When a surface Pt atom (bonded to 9 Pt, and to O of the adsorbate; level with the adsorbate-free surface's top heavy atom; one of 2 alike) beside intact adsorbed OH on bare Pt(111) (coverage 0.94 per nm²) is calculated with RPBE ΔSCF on r²SCAN+rVV10 geometries, the Pt 4f7/2 BE (vs. EF, one-point calibration to experiment) is 71.09 eV and the EB(Pt 4f7/2) − EB(substrate Pt 4f7/2) is 0.03 eV.
When a Pt atom (in a molecule with no bond to the surface; bonded to 8 C) of intact adsorbed Pt(MeCp)Me3 on hydroxyl-terminated α-Al2O3(0001) at a bridging OH coverage of 15.3 nm⁻² (coverage 0.73 per nm²) is calculated with HSE06 ΔSCF on r²SCAN+rVV10 geometries (remark: its lab check passed, but had no case like this; its calibration, in a metal, may not carry over; less sure for a transition metal in a compound), the Pt 4f7/2 BE (vs. E_vac of the adsorbate-free surface, one-point calibration to experiment) is 78.27 eV.